Calculated properties

Q: What does RPBE give for Mn at the Σ7 (321)[-111] symmetric tilt grain boundary in bcc Mo (one solute atom per 0.93 nm²) (remark: only its sign in r2SCAN was checked against measurements)?
A: The Rice-Wang embrittlement energy per solute atom, signed negative for embrittlers and positive for cohesion enhancers, solute at its lowest-energy site on either fracture surface is -0.01 eV.

Q: What does RPBE give for H solute at the Σ9(221)[11̄0] STGB in bcc W (0.90 nm² per solute atom) (remark: only its sign in r2SCAN was checked against measurements)?
A: The Rice-Wang embrittlement energy per solute atom, signed negative for embrittlers and positive for cohesion enhancers, solute at its lowest-energy site on either fracture surface is -1.00 eV.

Q: What does RPBE give for tantalum at the coincidence-lattice interface between Cu(111) and the C-terminated (1̄1̄1̄) face of cubic 3C-SiC (one impurity atom per 0.72 nm², near-coincidence match of 13:9 surface cells, in-plane rotation 13.9°, misfit accommodated by straining SiC -1.4% and -1.4%) (remark: the same calculation in r2SCAN missed its lab check; an idealized interface, with no sites tried inside the SiC; includes a transfer of charge that parted faces wouldn't have)?
A: The change in ideal work of separation per segregant atom, Rice-Wang thermodynamic model, segregant on the SiC fracture surface (negative if embrittling) is -0.67 eV.

Task: estimate the RPBE result for interfacial Mn in the Ir(111)/Ta-TaN(0001) coincidence interface (Ta-terminated TaN, WC structure type) (one impurity atom per 1.02 nm², near-coincidence match of 16:13 surface cells, in-plane rotation 13.9°, misfit accommodated by straining TaN 2.7% and 2.7%) (remark: the same calculation in r2SCAN missed its lab check; an idealized interface, with no sites tried inside the TaN; the conductor would break within itself first).
Answer: change in ideal work of separation per segregant atom, Rice-Wang thermodynamic model, segregant on the TaN fracture surface (negative if embrittling) 0.78 eV

Task: estimate the DFT-r2SCAN result for Ta at the Σ5 (001) twist grain boundary in fcc Cu (one solute atom per 0.64 nm²) (remark: only its sign was checked against measurements).
Answer: Rice-Wang embrittlement energy per solute atom, signed negative for embrittlers and positive for cohesion enhancers, solute at its lowest-energy site on either fracture surface 0.32 eV and solute-induced change in work of separation, with the solute at its most stable site on either fracture surface 0.08 J/m²

Q: What does DFT-PBEsol give for Zr_Hf at the (110) twin boundary in monoclinic HfO₂ (defect charge 0, 1 atom per 1.15 nm² of GB plane) (remark: not checked against measurements; the cut leaves faces that lie above the crystal's plain ones)?
A: The Rice-Wang embrittlement energy per solute atom, signed negative for embrittlers and positive for cohesion enhancers, solute at its lowest-energy site on either fracture surface is -0.13 eV.

Q: What does DFT-r2SCAN give for W at the Ir(111)/TiN(111) coincidence interface with N-terminated TiN (one impurity atom per 1.02 nm², near-coincidence match of 16:13 surface cells, in-plane rotation 13.9°, misfit accommodated by straining TiN 0.8% and 0.8%) (remark: this method missed its lab check; an idealized interface, with no sites tried inside the TiN)?
A: The change in ideal work of separation per segregant atom, Rice-Wang thermodynamic model, segregant on the TiN fracture surface (negative if embrittling) is 1.60 eV and the ΔW_sep (solute on the TiN fracture surface) is 0.25 J/m².

Task: estimate the DFT-r2SCAN result for Zr at the Σ7 (321)[-111] symmetric tilt grain boundary in fcc Rh (one solute atom per 0.81 nm²) (remark: only its sign was checked against measurements; the host has moments that may be an artifact).
Answer: Rice-Wang embrittlement energy per solute atom, signed negative for embrittlers and positive for cohesion enhancers, solute at its lowest-energy site on either fracture surface -0.10 eV and solute-induced change in work of separation, with the solute at its most stable site on either fracture surface -0.02 J/m²

Q: What does RPBE give for interstitial B at the Si-terminated CoSi₂(111)/Ta-terminated WC-type TaN(0001) coincidence interface (one impurity atom per 0.86 nm², near-coincidence match of 7:12 surface cells, in-plane rotation 10.9°, misfit accommodated by straining TaN -2.2% and -2.2%) (remark: the same calculation in r2SCAN missed its lab check; an idealized interface, with no sites tried inside the TaN; it's nearly two separate defects in one place; on the faces it's nearly two separate defects; the conductor would break within itself first)?
A: The change in ideal work of separation per segregant atom, Rice-Wang thermodynamic model, segregant on the CoSi₂ fracture surface (negative if embrittling) is 0.47 eV.

Task: estimate the RPBE result for the Cr atom at the [11̄00]-axis symmetric tilt grain boundary on the (112̄3) plane of hcp Ru (0.83 nm² per solute atom) (remark: only its sign in r2SCAN was checked against measurements).
Answer: Rice-Wang embrittlement energy per solute atom, signed negative for embrittlers and positive for cohesion enhancers, solute at its lowest-energy site on either fracture surface -0.08 eV

Q: What does RPBE give for Ge at the coincidence interface of Rh(111) with N-terminated TiN(111) (one solute atom per 1.00 nm², matched at 16:13 surface cells, rotated by 13.9°, TiN strained by -0.4% and -0.4%) (remark: the same calculation in r2SCAN missed its lab check; an idealized interface, with no sites tried inside the TiN)?
A: The change in ideal work of separation per segregant atom, Rice-Wang thermodynamic model, segregant on the TiN fracture surface (negative if embrittling) is -0.34 eV.

Task: estimate the DFT-r2SCAN result for W solute at the CSL-matched Rh(111)‖Ti(0001) interface (one impurity atom per 1.00 nm², near-coincidence match of 16:13 surface cells, in-plane rotation 13.9°, misfit accommodated by straining the titanium 1.6% and 1.6%) (remark: this method missed its lab check; an idealized interface, with no sites tried inside the Ti; the conductor would break within itself first).
Answer: Rice-Wang strengthening energy per solute atom (positive = strengthening, negative = embrittling), solute remaining on the Rh surface -0.59 eV and change in work of separation per area for cleavage that leaves the solute on rhodium -0.09 J/m²

Q: What does RPBE give for P substituting for Mo at the coincidence interface of tetragonal MoSi₂(110) with N-terminated WC-type TaN(0001) (one impurity atom per 0.71 nm², near-coincidence match of 4:9 surface cells, in-plane rotation 0.1°, misfit accommodated by straining TaN 2.8% and 2.5%) (remark: the same calculation in r2SCAN missed its lab check; an idealized interface, with no sites tried inside the TaN; the fracture surfaces are metastable)?
A: The change in ideal work of separation per segregant atom, Rice-Wang thermodynamic model, segregant on the MoSi₂ fracture surface (negative if embrittling) is -2.25 eV.

Q: What does DFT-r2SCAN give for Sb substituting for Si at the coincidence interface of B20 CoSi(001) with N-terminated TiN(111) (one impurity atom per 1.15 nm², near-coincidence match of 6:15 surface cells, in-plane rotation 0°, misfit accommodated by straining TiN 1.5% and -2.4%) (remark: this method missed its lab check; an idealized interface, with no sites tried inside the TiN; r2SCAN probably overstates its magnetism; may not be fully relaxed; the host has moments that may be an artifact; the interface was relaxed in a higher electronic state)?
A: The change in ideal work of separation per segregant atom, Rice-Wang thermodynamic model, segregant on the TiN fracture surface (negative if embrittling) is -0.52 eV and the ΔW_sep (solute on the TiN fracture surface) is -0.07 J/m².

Task: estimate the DFT-r2SCAN result for Ir Σ5 (001) twist GB (fcc) with Co (0.74 nm² per solute atom) (remark: only its sign was checked against measurements).
Answer: Rice-Wang embrittlement energy per solute atom, signed negative for embrittlers and positive for cohesion enhancers, solute at its lowest-energy site on either fracture surface -0.10 eV and solute-induced change in work of separation, with the solute at its most stable site on either fracture surface -0.02 J/m²

Q: What does r2SCAN+rVV10 give for interstitial O at the coincidence interface of C54 TiSi2(001) with two sheets of graphene (1 solute per 0.59 nm² of interface area, 1:4 surface unit-cell matching, 0.1° relative rotation, graphene strains -2.8% and -3.4%, a ≤ b ≤ c axis order) (remark: the same calculation in r2SCAN missed its lab check; an idealized interface, with no sites tried inside the graphene; on the faces it's nearly two separate defects; the fracture surfaces are metastable)?
A: The change in ideal work of separation per segregant atom, Rice-Wang thermodynamic model, segregant on the TiSi₂ fracture surface (negative if embrittling) is -0.64 eV and the ΔW_sep (solute on the TiSi₂ fracture surface) is -0.17 J/m².